{"compound": "Cu5ZnGaAl2", "space_group": "Cmc21", "method": "r2SCAN", "shortest Cu–Cu distance [Å]": 2.37, "Cu–Ga nearest-neighbor distance [Å]": 2.41, "Cu–Al nearest-neighbor distance [Å]": 2.42, "Cu–Zn nearest-neighbor distance [Å]": 2.42}
{"compound": "Cs2RbSb2Br9", "space_group": "P-3m1", "method": "r2SCAN+rVV10", "Sb–Br nearest-neighbor distance [Å]": 2.67, "Rb–Br nearest-neighbor distance [Å]": 3.89, "Cs–Br nearest-neighbor distance [Å]": 3.90}
{"compound": "V2Pd13", "space_group": "P-1", "method": "r2SCAN", "V–Pd nearest-neighbor distance [Å]": 2.65, "shortest Pd–Pd distance [Å]": 2.68}
{"compound": "Mn7Sn(PO4)12", "space_group": "P1", "method": "r2SCAN+U", "P–O nearest-neighbor distance [Å]": 1.52, "Mn–O nearest-neighbor distance [Å]": 1.84, "Sn–O nearest-neighbor distance [Å]": 2.01}
{"compound": "Y5Sn2Bi2", "space_group": "Cmce", "method": "r2SCAN+rVV10", "Y–Sn nearest-neighbor distance [Å]": 3.08, "Y–Bi nearest-neighbor distance [Å]": 3.16}
{"compound": "CsLiN2H4S2O6", "space_group": "P-1", "method": "r2SCAN", "N–H nearest-neighbor distance [Å]": 1.02, "S–O nearest-neighbor distance [Å]": 1.45, "Li–O nearest-neighbor distance [Å]": 1.92, "Cs–O nearest-neighbor distance [Å]": 3.13}
{"compound": "PdSnSe2", "space_group": "Pmn21", "method": "r2SCAN", "Pd–Se nearest-neighbor distance [Å]": 2.44, "Pd–Sn nearest-neighbor distance [Å]": 2.79}
{"compound": "Ti6MoZn5", "space_group": "Cmmm", "method": "r2SCAN", "Ti–Zn nearest-neighbor distance [Å]": 2.67, "Ti–Mo nearest-neighbor distance [Å]": 2.68}